Computed values

rev-vdW-DF2//r²SCAN+rVV10 gives amorphous HfO2 with 6.7 F per nm², with adsorbed SiF4 (coverage 0.84 per nm², intact) (remark: not checked against measurements; one small patch, and a learned potential made the glass; the surface is metastable, as it has a lower form; a bond of the surface opens) an adsorption energy (negative if bound) of -0.61 eV.

RPBE on rescaled r²SCAN geometries predicts that an added fluorine atom in amorphous Ti35Si22N43 (in one cell, at the highest saddle of the easiest endless path, with nearby atoms Ti 1.99, Ti 2.00, Si 2.40 Å away, without zero-point energy) (remark: not checked against measurements; a site's energy may be too low, if the glass itself settled; a most stable site has a host atom moved to another place, and a lower one may have been missed; for H in metallic glasses such barriers are mostly above the measured ones; a learned potential made the glass) has an activation energy of diffusion of 2.75 eV.

r²SCAN+rVV10 gives polar orthorhombic (Pca21) HfO2 with Ba on 6.25% of the cation sites and compensating vacancies on 3.12% of the O sites ((111) film at +2% biaxial strain, one quasi-random Hf30Ba2O62 cell, uniform polarization reversal with oxygen crossing the cation planes, through Pbcm) a volume per cation site (at the transition state) of 34.08 Å³ and a theoretical band gap (at the transition state) of 3.99 eV.

LAK on r²SCAN geometries predicts that an O atom (bonded to 3 In and 1 Ga; to 2 In and 1 Ga without the defect; 3.19 Å from the defect) at an O vacancy with one H 2.6 Å away (charge -1; as H on metal; the missing O was bonded to 3 In; the metals nearest to the vacant site are In at 1.9 Å, In at 2.2 Å, In at 2.3 Å, In at 2.9 Å and Zn at 3.2 Å) in a-In–Ga–Zn–O with cation ratio In:Ga:Zn = 10:1:1 (remark: such values missed their lab check; a learned potential made the glass; it may ionize in a larger cell; metals trap two of the electrons, and in HSE06 such forms are almost never as stable as charge +1) has a quadrupole coupling C_Q of ¹⁷O of -4.37 MHz.

r²SCAN+rVV10 predicts that the reaction O-Ti(NEtMe)3* + H2O → O-Ti(NEtMe)2(OH)* + HNEtMe (co-reactant's ligand exchange; following O-H* + Ti(NEtMe)4 → O-Ti(NEtMe)3* + HNEtMe; the grafted Ti is bonded to one O of the surface) on hydroxylated (001) surface of anatase TiO2, bearing 4.7 terminal OH groups per square nanometre (1.28 nm² cell) (remark: the saddle covers only a later part of the step; the starting surface has a lower form) has a Ti-O distance at the transition state (a bond that the reaction forms) of 2.06 Å, a H-O distance at the transition state (a bond that the reaction forms) of 1.23 Å, a H-N distance at the transition state (a bond that the reaction forms) of 1.02 Å, a O-H distance at the transition state (a bond that the reaction breaks, shorter of two) of 1.17 Å, a O-H distance at the transition state (a bond that the reaction breaks, longer of two) of 3.15 Å and a Ti-N distance at the transition state (a bond that the reaction breaks) of 2.27 Å.

HSE06 ΔSCF on r²SCAN geometries gives the vacancy-Ge pair (VLa–GeLa) in hexagonal lanthanum oxide (space group No. 164) (charge -2, atom: O with 1 Ge at 1.76 Å and 3 La at 2.53 to 3.06 Å, 1.8 Å from the defect) (remark: such values missed their lab check) a core-level O 1s binding-energy shift (relative to the same site in the perfect crystal) of 0.85 eV and a core-level O 1s binding-energy shift (relative to the mean over O's sites in the perfect crystal) of 0.98 eV.

r²SCAN on HSE06 geometries predicts that the S-Hf pair (SN–HfAl) in aluminum nitride (charge 0, spin 1, about C3v symmetry, nucleus: Al with 4 N at 1.89 to 1.93 Å, 4.39 Å from the atom with the most spin) has a quadrupole coupling eQVzz/h of ²⁷Al of 4.22 MHz and a net spin on the atom (in its Voronoi cell) of 0.009 electrons.

PBEsol on HSE06 geometries gives a Si dangling bond (backed by two O and one Si) with added Cl (charge 0; 1.8 Å into the amorphous SiO2 from the interface; nearest its centre are Cl at 1.0 Å, Si at 1.0 Å and O at 2.1 Å) in a stack of SiO2/Si(110) (remark: atoms' shifts narrowly missed their lab check; one small model of the interface) an initial-state Si 2p binding-energy shift caused by the defect (one atom 1.0 Å from the defect's centre) of 0.61 eV, an initial-state O 1s binding-energy shift caused by the defect (one atom 2.1 Å from the defect's centre) of 0.09 eV, an initial-state O 1s binding-energy shift caused by the defect (one atom 2.2 Å from the defect's centre) of 0.19 eV, an initial-state Si 2p binding-energy shift caused by the defect (one atom 2.8 Å from the defect's centre) of 0.14 eV, an initial-state Si 2p binding-energy shift caused by the defect (one atom 3.3 Å from the defect's centre) of 0.03 eV and an initial-state O 1s binding-energy shift caused by the defect (one atom 3.3 Å from the defect's centre) of -0.06 eV.

LAK on r²SCAN geometries gives an O atom (bonded to 2 Ga and 1 Zn; 2.61 Å from the defect) at an O vacancy holding one H (charge -1; as H on metal; the missing O was bonded to 3 Ga; nearest metals Ga at 1.6 Å, Ga at 1.7 Å, Ga at 2.2 Å, Zn at 3.3 Å and Ga at 3.5 Å) in a-Ga-Zn-O (cation ratio Ga:Zn = 2:1) (remark: such values missed their lab check; a learned potential made the glass; metals trap two of the electrons) a quadrupole coupling C_Q of ¹⁷O of 5.37 MHz.

LAK on r²SCAN geometries gives an O atom (bonded to 3 In and 1 Zn at 2.00 to 2.30 Å) in a-In-Zn-O (cation ratio In:Zn = 2:1) (defect-free, quenched sample 8) (remark: such values missed their lab check; a learned potential made the glass) a quadrupole coupling C_Q of ¹⁷O of 1.80 MHz.

HISS + transition-state theory with a kT/h prefactor gives an O vacancy in the near-interface region of the SiO2/4H-SiC stack with polar interfaces, model 4 (3.3 Å into the amorphous SiO2 from interface 1, the Si face, (0001), of 4H-SiC against SiO2, total charge 0, reaction: Si-Si + a free H atom → Si• + H-Si, or a bridge of H) (remark: one path at one site in one model; may include a change elsewhere in the stack; not checked against measurements) a log10 of the zero-point-corrected reverse rate per second (at 125 °C) of -16.3 and a log10 of the zero-point-corrected reverse rate per second (at 400 °C) of -4.1.

LAK on r²SCAN geometries gives a Zn atom (bonded to 4 O; 3.27 Å from the defect) at an O vacancy holding one H (charge +1; as H on metal; the missing O was bonded to 2 In and 2 Zn; nearest metals Zn at 1.9 Å, In at 2.1 Å, In at 2.2 Å, Zn at 2.7 Å and Zn at 3.4 Å) in a-In-Zn-O (cation ratio In:Zn = 1:2) (remark: such values missed their lab check; a learned potential made the glass; includes a lasting rearrangement of the glass) a quadrupole coupling C_Q of ⁶⁷Zn of 13.3 MHz.

PBEsol ΔSCF on r²SCAN+rVV10 geometries gives an N atom (bonded to H, C and Si) of intact adsorbed SiH2(NHtBu)2 on bare Cu(111) slab (coverage 0.67 per nm²) (remark: not checked against measurements) a core-level N 1s binding-energy shift (relative to N bonded to H, C and Si in gaseous SiH2(NHtBu)2, after adding the adsorbate-free surface's work function) of -0.42 eV.

HSE06-D3(BJ)//r²SCAN+rVV10 gives the etch step *GaBr + HBr(g) → *GaBr-Br + H (on 1 P), where Br is shared with Ga (HBr splitting its H-Br bond; once the site has reacted with 1 HBr) on bare GaP(110) (1.25 nm² cell) (remark: not checked against measurements; a barrierless path may exist; a higher saddle may lie on the way; the saddle covers only a later part of the step) an activation barrier (from the start of the path) of 1.12 eV and a transition-state energy (relative to the separated reactants) of -0.76 eV.

HSE predicts that Pt at an interstitial site (Pt_i) in ordered Mg0.75Cd0.25Te (space group No. 215) (an ordered alloy) (remark: a lower state may be missing; spin-orbit coupling matters here, and is left out; less sure for a partly filled d or f shell; the host's gap may be too narrow; this method missed its lab check) has a transition level above valence band (+1/0) of 0.64 eV and a transition level below conduction band (+1/0) of 2.11 eV.

LAK on r²SCAN geometries predicts that a Ga atom (bonded to 5 O; to 4 O without the defect; 3.27 Å from the defect) at interstitial H (charge -1; as a hydroxyl; nearest metals Ga at 2.4 Å, Ga at 2.7 Å, In at 2.8 Å, In at 3.0 Å and Ga at 3.1 Å) in a-In–Ga–Zn–O with cation ratio In:Ga:Zn = 1:4:1 (remark: such values missed their lab check; a learned potential made the glass; metals trap two of the electrons, and in HSE06 such forms are almost never as stable as charge +1; the sign means little, as η is near 1) has a quadrupole coupling C_Q of ⁷¹Ga of -16.4 MHz.

HSE06 on r²SCAN geometries gives an O atom (bonded to 2 In and 2 Zn; 2.86 Å from the defect) at an O vacancy (charge 0; the missing O was bonded to 4 Zn; nearest metals Zn at 1.6 Å, Zn at 1.7 Å, Zn at 1.8 Å, Zn at 2.5 Å and In at 3.0 Å) in a-In-Zn-O (cation ratio In:Zn = 1:5) (remark: such values missed their lab check; a learned potential made the glass; it may ionize in a larger cell) a quadrupole coupling C_Q of ¹⁷O of 2.88 MHz.

rev-vdW-DF2 gives a bilayer of α-In2Se3-type Al2Se3 (fourfold side up) on α-In2Se3-type Al2Se3 (fourfold side down) in AbBcA BcAaB stacking (sites lettered from the bottom, anions in capitals) (remark: not checked against measurements) an interlayer shear mode of rigid layers of 15.1 cm-1 and an interlayer breathing mode of rigid layers of 26.4 cm-1.

one-shot HSE06 on r²SCAN+rVV10 orbitals and geometries predicts that a substrate-free HfO2 film 6 cation layers thick, cut parallel to the (-111) plane of the monoclinic P21/c crystal (bare, doped with 2 Sm for Hf and 1 O vacancy per 44 Å² cell, dopants in the second cation layer) (remark: not checked against measurements; includes a move of the O vacancy to the surface; the k-mesh can miss a band edge; 4f levels left out) has an electron affinity (face near the dopants) of 1.86 eV and a theoretical band gap (counting any surface states) of 5.52 eV.

HSE gives a Ga vacancy near the interface of Al2SiO5 on GaN(0001) (0.8 Å into the GaN from interface 1, the Ga face, (0001), of GaN against Al2SiO5, at a site bonded to 3 N + 1 O, Fermi level at the VBM of GaN, against α-Ga) (remark: one site in one model; a hybrid's energy for a metal is a doubtful reference; not checked against measurements) a formation energy (charge +1) of 6.09 eV, a formation energy (charge -1) of 8.81 eV, a formation energy (charge -2) of 10.68 eV and a formation energy (charge -3) of 13.26 eV.

r²SCAN+rVV10 predicts that the etch step *Ta + *Br → TaBr(g) (the Ta is an adatom, and takes Br from the terrace) on Ta(110) with 0.8×10¹⁴ Br/cm² on its terrace (1.23 nm² cell) (remark: not checked against measurements; the product is barely a minimum) has a reaction energy (to the adsorbed products, before desorption) of 0.42 eV.

r²SCAN+rVV10 predicts that the band of the C-H stretch of CH3 bonded to two Si (the highest in wavenumber of 3 such; one mode per cell) at the reacting site after the step SiMe3(NMe2) → SiMe3* + NMe2* on β-Si3N4(0001) with no adsorbed species (1.5 nm² cell) (remark: not checked against measurements; the product may have lower forms) has an infrared intensity (per cell, field normal to the surface) of 0.1 km/mol.

r²SCAN on r²SCAN+rVV10 geometries predicts that an O atom (bonded to C) of intact adsorbed CO on bare In0.5Ga0.5As(110) (coverage 0.69 per nm²) (remark: the alloy is an ordered stand-in; less sure, as electrons probably drifted into a level that the hole pulls down) has a Bader charge of O (with the core hole, counting its charge) of -0.69 e and an adsorbate's gain of Bader electrons with the core hole (which overstates the charge transfer) of 0.81.

harmonic transition-state theory on RPBE//rev-vdW-DF2 predicts that WO2F2(a) → WO2F(a) + F(a) on Si-terminated t-WSi2(112) predosed to a coverage of 4.8 O atoms/nm² (1.24 nm² cell) (remark: the barrier may be too high, as the path starts above the reactants' lowest state; the saddle has no imaginary mode on a rigid slab; the surface itself rearranges; any barrier to entering the layer is left out) has a log10 of the reaction probability per collision from the gas (300 °C, if the layer doesn't block it) of 0.0.

HSE predicts that a Bi dopant on a Se site (BiSe) in ordered Mg0.125Zn0.875Se (space group No. 216) (an ordered alloy, on the 16e site with 4 Zn neighbours at a mean 2.47 Å) (remark: not checked against measurements) has a zero phonon line (hole capture at charge -1) of 1.30 eV, a relaxation energy (hole capture at charge -1) of 0.33 eV, a mean phonon energy (hole capture at charge -1) of 22 meV, a lower bound on the Huang Rhys factor (hole capture at charge -1) of 14.8, a classical barrier to nonradiative capture (hole capture at charge -1) of 0.71 eV and an emission peak if radiative (hole capture at charge -1) of 0.97 eV.

r²SCAN+rVV10 on rescaled rev-vdW-DF2 geometries gives Zn-substituted ZrSi2(021) (Si-terminated, one Si → Zn, site depth 0.4 Å) (axes c < a < b) (remark: the same calculation in rev-vdW-DF2 missed its lab check on pure metals) a substitution energy (Zn taken from solid Zn, Si returned to solid Si) of 0.47 eV and a segregation energy (from the like site 5.3 Å deep, negative if this site is favored) of -0.30 eV.

LAK on r²SCAN geometries predicts that a Ga atom (bonded to 4 O at 1.81 to 1.89 Å) in a-In–Ga–Zn–O with cation ratio In:Ga:Zn = 2:1:1 (defect-free, quenched sample 8) (remark: such values missed their lab check; a learned potential made the glass) has a quadrupole coupling C_Q of ⁷¹Ga of -25.6 MHz.

r²SCAN predicts that F on O's site in amorphous In-Ga-Zn oxide (In:Ga:Zn = 3:1:2) (at an O site originally bonded to In at 2.09 Å, In at 2.10 Å, In at 2.15 Å) (remark: a learned potential made the glass; not checked against measurements; one site in one model) has a Fermi level, counted upwards from the conduction band minimum, at which the ion takes two electrons and parts into a neutral O vacancy and a distant ion (charge +1) of 0.94 eV.

r²SCAN-D4//ωB97X-D3(BJ) predicts that the ligand redistribution YCl3(g) + AlH(CH3)2(g) → YHCl2(g) + Al(CH3)2Cl(g) (remark: not checked against measurements) has a reaction enthalpy at 298 K of 61.0 kJ/mol.

RPBE//rev-vdW-DF2 gives Al(CH3O)Cl(ads) → AlCl(ads) + CH3O(ads) on Al-terminated ZrAl3-type ZrAl3(110) (remark: this method puts whole depositions too far uphill) a reaction energy (each species adsorbed separately) of 0.30 eV.

r²SCAN+rVV10 predicts that CO/GaSb(110), clean surface (coverage 0.63 per nm², intact) has a deformation energy of the surface of 0.06 eV, a deformation energy of the adsorbate of 0.00 eV, an interaction energy of the deformed adsorbate and surface of -0.58 eV, a nonlocal dispersion term of the adsorption energy of -0.11 eV, a zero-point energy change on adsorption of 0.05 eV and a highest harmonic wavenumber of the adsorbate of 2123 cm-1.

ωB97M-V//r²SCAN+rVV10 gives the reaction Al(OiPr)2* + F* → Al vacancy + AlF(OiPr)2(g) at a top Al atom (originally bonded to 3 F and 3 O) on surface-fluorinated α-Al2O3(0001), 10.2 F nm⁻² (in a rebuilt form of the surface, 1.37 nm² cell) (remark: not checked against measurements; the surface has many rebuilt forms, and lower ones may exist) a desorption energy of the etch product of 6.89 eV.